| crystal | space group | theory | center of gravity of the occupied Ta d-projected DOS [eV] |
|---|---|---|---|
| ordered Ta0.5Nb0.5C | R-3m | r2SCAN | -5.18 |